Simulation summary

Formula  Symmetry  Case  Method  Remark  Result  measured
hexagonal WMoRu6  #187  fixed WMoCo6 cell  DFT (PBE)  -  mean distance to the nearest neighbour 2.518 Å; mean distance from the Ru site to its 12 nearest neighbours 2.535 Å  -
tetragonal Ti2IrCu  #123  -  r2SCAN meta-GGA  doubtful: it includes the strain energy of another functional's geometry  formation energy -0.53 eV/atom  -
KCuH3  I4/mcm  +2.4% uniaxial strain along [110]  DFT (PBEsol)  doubtful: the cells may differ in a second way, such as a distortion that only some of them made, so their differences needn't come from the stated change  mean distance to the nearest neighbour 1.813 Å  -
tetragonal Mn6InGaN2  #123  biaxial ε∥ = -3%, (001) plane  DFT (PBEsol)  -  lattice constant a 3.658 Å; lattice constant c 7.811 Å; density 8.612 g/cm³; mean distance to the nearest neighbour 2.007 Å; shortest distance from Mn to its first shell of neighbours 1.834 Å; longest distance from Mn to its first shell of neighbours 1.971 Å  -
orthorhombic ZnInAlO4  #74  -  HSE06@PBE  -  calculated smallest direct gap 3.528 eV  -
Si2GeO6  C222  -1% uniaxial strain along [100]  PBEsol+D3  -  energy relative to the unstrained cell 0.462 meV/atom; uniaxial stress, positive in tension -0.999 GPa  -
monoclinic HfTaSi2O8  #12  biaxial ε∥ = -0.75%, (100) plane  r2SCAN meta-GGA  doubtful  density of states within about 0.4 eV of the Fermi level 0.082 states/eV per atom  -
monoclinic MgCd2BeTe4  #8  -  DFT (PBE)  -  hole mass (harmonic mean over directions) 0.257 m_e  -
cubic perovskite RbPbCl3  Pm-3m  -  DFT (PBE)  -  mean electron effective mass 0.28 m_e  -
trigonal Al3P2As  #156  -  DFT (PBE)  -  mean electron effective mass 0.37 m_e  -
monoclinic SnSi3C2Ge2  #8  biaxial ε∥ = +1%, (010) plane  GFN1-xTB (tight binding)  -  volume 16.3 Å³/atom  -
orthorhombic SmCr2GeC  #63  -  DFT (PBE)  -  lattice constant a 3.773 Å; lattice constant b 10.63 Å; lattice constant c 7.441 Å  -
hcp Ru  P63/mmc  +1.5% biaxial strain in the (10-10) plane  r2SCAN meta-GGA  -  calculated band gap 0.00 eV  unstrained Ru (hexagonal, P63/mmc): band gap = 0 eV (a metal, no gap)
monoclinic W4S5Se3  #8  ordered, space group Cm, 40% unlike pairs  GFN1-xTB (tight binding)  -  volume 17.6 Å³/atom  -
rhombohedral SiGe  #166  -  LAK  -  bulk modulus 81 GPa  -
tetragonal LiCo4PBi2  #123  -  RPBE  -  density of states within about 0.2 eV of the Fermi level 1.079 states/eV per atom  -